Computed values

| Compound | Symmetry | Case | Functional | Al–O bond length at the defect [Å] |
|---|---|---|---|---|
| disilicon dinitride oxide | Cmc2_1, No. 36 | Al-for-Si substitution, C1-symmetric defect with net charge -1 | RPBE at r2SCAN's lattice | 1.733 |